We ran GW (G0W0 from LDA) on TiSiO4 [F-43m] and found that its calculated direct gap E_g,dir is 7.415 eV.
When Li2TaNbO6 [R3] (+3% biaxial strain in the (0001) plane) is calculated with DFT-PBE, the calculated direct gap E_g,dir is 3.466 eV.